Simulation summary

Task: estimate the r2SCAN result for tetragonal Fe1 Ge3 La1(100) surface (I4mm, No. 107) (thickness t = 8.6 Å).
Answer: net magnetization 0.31 μ_B/atom

Q: What does PBEsol give for MgFeNi2C (P4/mmm)?
A: The net magnetization is 0.02 μ_B/atom.

Task: estimate the r2SCAN result for a (110) thin film of Cu1 Hf1 Sc2 (~9 Å thick, indexed on the ordered crystal's axes, outermost Cu replaced by Mn).
Answer: net magnetization 0.50 μ_B/atom

Task: estimate the rVV10 result for 2H-vanadium diselenide.
Answer: net magnetization 0.31 μ_B/atom

Task: estimate the PBEsol result for the (100) surface of Ni4ZnO5 (C2/m) (8.5 Å film) (remark: not the ground state; doubtful).
Answer: net magnetization 0.35 μ_B/atom

Task: estimate the LDA result for a (100) thin film of Co3 Fe2 Ni2 (~8 Å thick, indexed on the ordered crystal's axes).
Answer: net magnetization 1.70 μ_B/atom

Q: What does HSE06 give for a (110) thin film of Ba1 Ca1 Zn1 (about 11 Å thick, with europium in place of the outermost barium)?
A: The net magnetization is 1.22 μ_B/atom.

Task: estimate the HSE06 result for a sheet of MnAsS4 (C2/m) (2 layers).
Answer: net magnetization 0.39 μ_B/atom

Task: estimate the r2SCAN+rVV10 result for monoclinic Fe1 Ga1 Pt3(100) surface (C2/c, No. 15) (thickness t = 6.5 Å).
Answer: net magnetization 0.78 μ_B/atom

Q: What does LDA give for the (110) surface of Mn2FeGa (Fm-3m) (4.1 Å film)?
A: The net magnetization is 2.22 μ_B/atom.

Task: estimate the LDA result for monoclinic Co1 Ni2 Pt3(100) surface (C2/m, No. 12) (thickness t = 6.5 Å).
Answer: net magnetization 0.75 μ_B/atom

Q: What does PBEsol give for trigonal Cs2 H6 Mn1 Na1(11-20) surface (P-3m1, No. 164) (thickness t = 9.3 Å)?
A: The net magnetization is 0.20 μ_B/atom.

Q: What does HISS give for monoclinic Al2 Fe8 Si1(100) surface (C2/m, No. 12) (thickness t = 10.0 Å)?
A: The net magnetization is 2.00 μ_B/atom.

Task: estimate the HSE06 result for orthorhombic F5 Rb2 Ti1(010) surface (Immm, No. 71) (thickness t = 9.5 Å).
Answer: net magnetization 0.12 μ_B/atom

Task: estimate the LDA result for tetragonal As5 Cu4 U2 (I4/mmm, No. 139).
Answer: net magnetization 0.30 μ_B/atom

Q: What does PBEsol give for orthorhombic In5 Mn1 Rh6 (Cmmm, No. 65)?
A: The net magnetization is 0.38 μ_B/atom.